DFT results

According to LAK on r2SCAN geometries, an O atom (bonded to 2 In and 1 Ga; 3.69 Å from the defect) at interstitial H (charge -1; as a hydroxyl; nearest metals Ga at 2.5 Å, Zn at 2.6 Å, Zn at 2.7 Å, In at 2.7 Å and Zn at 2.8 Å) in a-InGaZnO$_4$ (cooling rate 270 K/ps) (remark: such values missed their lab check; a learned potential made the glass; it may ionize in a larger cell; metals trap two of the electrons, and in HSE06 such forms are almost never as stable as charge +1; includes a lasting rearrangement of the glass) has a C_Q(¹⁷O) of 3.56 MHz.